First-principles data

## FeTiSiO5 (Cc)
r2SCAN+U results
bulk elastic modulus: 144 GPa

## trigonal As1 Cu1 Fe1 Na1 Te1 (P3m1, trigonal)
r2SCAN results
bulk elastic modulus: 42 GPa

## Y4MgFe (F-43m)
r2SCAN results
bulk elastic modulus: 44 GPa

## cubic Mn1 Sb1 Ti6 (Pm-3, cubic)
PBEsol results
bulk elastic modulus: 121 GPa

## cubic C1 Ni2 V4 (Fd-3m, cubic)
r2SCAN results
bulk elastic modulus: 222 GPa

## hexagonal Al1 La3 Ni1 S7 (P6_3, hexagonal)
r2SCAN results
bulk elastic modulus: 59 GPa

## Li5Cd2In2Bi5 (C2/m)
r2SCAN+rVV10 results
bulk elastic modulus: 31 GPa

## orthorhombic B2 Co1 Ni2 (Pnnm, orthorhombic)
r2SCAN results
bulk elastic modulus: 264 GPa

## tetragonal Fe8 Nb2 Sc3 Zn2 (I-4, tetragonal)
r2SCAN results
bulk elastic modulus: 122 GPa

## Y6Co13Cu5 (P-3m1)
r2SCAN results
bulk elastic modulus: 123 GPa

## monoclinic Cr2 O5 P1 (C2/c, monoclinic)
r2SCAN+U results
bulk elastic modulus: 162 GPa

## orthorhombic nickel ferrite (NiFe2O4) (Ima2, orthorhombic)
r2SCAN+U results
bulk elastic modulus: 187 GPa
experimental value: NiFe2O4 (Fd-3m): bulk modulus 198.2 GPa

## cubic Ca3 Sn1 (Pm-3m, cubic)
PBEsol results
bulk elastic modulus: 32 GPa

## orthorhombic Ga1 P1 Sc2 (Cmcm, orthorhombic)
r2SCAN results
bulk elastic modulus: 88 GPa

## Cs2Pb2O3 (I213)
r2SCAN+rVV10 results
bulk elastic modulus: 24 GPa

## rhombohedral Ca3 Cu1 O6 Os1 (R-3c, rhombohedral)
r2SCAN+U results
bulk elastic modulus: 117 GPa

## ilmenite potassium metaantimonate
r2SCAN+rVV10 results
bulk elastic modulus: 82 GPa

## orthorhombic Fe3 Na1 O5 (Pnnm, orthorhombic)
r2SCAN+U results
bulk elastic modulus: 133 GPa

## TiTa2VCr5 (R-3m)
r2SCAN results
bulk elastic modulus: 234 GPa

## TaVI6 (Fdd2)
r2SCAN results
bulk elastic modulus: 8 GPa

## trigonal B3 Mo2 O9 Sc1 (P-3c1, trigonal)
r2SCAN+U results
bulk elastic modulus: 187 GPa

## orthorhombic Ga1 Ti1 V5 Zn1 (Cmmm, orthorhombic)
r2SCAN results
bulk elastic modulus: 130 GPa

## monoclinic Li8 Mn3 O15 Si4 (C2, monoclinic)
r2SCAN+U results
bulk elastic modulus: 94 GPa

## orthorhombic Cu1 Pd2 Rb2 S4 (Fmmm, orthorhombic)
r2SCAN+rVV10 results
bulk elastic modulus: 30 GPa

## rhombohedral Ba2 Ni1 O6 Se1 (R-3m, rhombohedral)
r2SCAN+U results
bulk elastic modulus: 116 GPa

## trigonal Fe6 Ga2 Nb3 Zr1 (P3m1, trigonal)
r2SCAN results
bulk elastic modulus: 158 GPa

## orthorhombic As2 Ca3 Pt1 (Pnma, orthorhombic)
r2SCAN results
bulk elastic modulus: 55 GPa

## orthorhombic Al1 Fe1 Si1 (Fdd2, orthorhombic)
r2SCAN results
bulk elastic modulus: 176 GPa

## cubic Cu3 Ni2 (P4_132, cubic)
r2SCAN results
bulk elastic modulus: 175 GPa

## tetragonal vanadium diantimonide (VSb2) (I4/mcm, tetragonal)
r2SCAN results
bulk elastic modulus: 71 GPa

## hexagonal N6 Nb4 V1 (P-6c2, hexagonal)
r2SCAN results
bulk elastic modulus: 266 GPa

## Sr3Sn (Pm-3m)
r2SCAN results
bulk elastic modulus: 24 GPa